[PBE] NbPt2 intermetallic (Immm), (110)-oriented surface: E_vac − EF = 4.85 eV